Q: What does r2SCAN+D3(BJ) give for a sheet of H4NI (space group P4/nmm) (1 layer)?
A: The hole mass (harmonic mean over directions) is 6.264 m_e.

Task: estimate the GGA-PBEsol result for trigonal NaRbTeBr6 (space group P312, no. 149) (remark: doubtful).
Answer: hole mass (harmonic mean over directions) 5.534 m_e

Task: estimate the GGA-PBEsol result for tetragonal silver tetrabromomercurate (space group I-4, no. 82).
Answer: hole mass (harmonic mean over directions) 0.624 m_e, shear modulus (Hill average) 4.09 GPa, Young's modulus (Hill average) 11.06 GPa, elastic constant C11 16.09 GPa, elastic constant C12 12.61 GPa and elastic constant C13 10.41 GPa

Task: estimate the r²SCAN result for trigonal Pb2MgS2Se (space group P3m1, no. 156).
Answer: hole mass (harmonic mean over directions) 0.235 m_e

Q: What does r²SCAN give for hexagonal CoSr3C3P3 (space group P6_3/m, no. 176) (remark: doubtful)?
A: The hole mass (harmonic mean over directions) is 1.018 m_e.

Task: estimate the r2SCAN+rVV10 result for NiCl2 (space group P63mc).
Answer: hole mass (harmonic mean over directions) 1.171 m_e and largest spin moment on one atom 1.594 μB
In experiments on NiCl2 (CdCl2 type, R-3m), the ordered moment is 2.11 μB (for Ni).

Task: estimate the LDA (VWN) result for a sheet of SiSe2 (space group P-4m2) (1 layer).
Answer: hole mass (harmonic mean over directions) 0.506 m_e

Task: estimate the optB88-vdW result for monoclinic thallium zirconium bromide (Tl2ZrBr6) (space group C2/m, no. 12).
Answer: hole mass (harmonic mean over directions) 1.372 m_e